With DFT (r2SCAN), we obtain for SrZrSe3 (Pnma) an electronic part of the relative permittivity at the r²SCAN level of 8.13.
Calculations on Ga2Ge2O7 (C2/c, #15) with DFT (r2SCAN) yield an electronic part of the relative permittivity at the r²SCAN level of 3.27.
With DFT (r2SCAN), we obtain for Ag2HgGeSe2S2 (C2) an electronic part of the relative permittivity at the r²SCAN level of 8.83.
With DFT (r2SCAN), we obtain for Ga2SiS (I-42d, #122) an electronic part of the relative permittivity at the r²SCAN level of 10.18.
Calculations on BaGeTeO6 (P-6c2, #188) with DFT (r2SCAN) yield an electronic part of the relative permittivity at the r²SCAN level of 3.26.
Calculations on ordered Ga0.875Al0.125P (F-43m, #216) with DFT (r2SCAN) yield an electronic part of the relative permittivity at the r²SCAN level of 9.13.
With DFT (r2SCAN), we obtain for SiTeS (P21/c) an electronic part of the relative permittivity at the r²SCAN level of 5.70.
Calculations on CaTiGeO5 (C2/c) with DFT (r2SCAN) yield an electronic part of the relative permittivity at the r²SCAN level of 4.32.